First-principles data

HSE06 on r2SCAN+rVV10 geometries predicts that B3-type GaN:Hf with cation-site occupancies of 6.25% Hf and 2.08% compensating vacancies (stress-free, one quasi-random Ga44Hf3N48 cell) (remark: not checked against measurements) has an energy relative to the wurtzite phase of 30.7 meV per formula unit.

HSE06 on r2SCAN+rVV10 geometries predicts that rock salt GaN with Be on 6.25% of the cation sites and compensating vacancies on 2.08% of the N sites (stress-free, one quasi-random Ga45Be3N47 cell) (remark: the same calculation in r2SCAN+rVV10 missed its lab check) has an energy relative to the wurtzite phase of 878.7 meV per formula unit.